{"compound": "Y2GaSi2", "space_group": "Immm", "system": "(100) facet, 8.0 Å film", "method": "HISS", "density of electronic states g(E) within roughly 0.2 eV on either side of the Fermi level [states/eV per atom]": 0.349}
{"compound": "CrB-type ScGa", "system": "(100) facet, 15.8 Å film", "method": "r²SCAN+SOC", "density of electronic states g(E) within roughly 0.2 eV on either side of the Fermi level [states/eV per atom]": 0.847}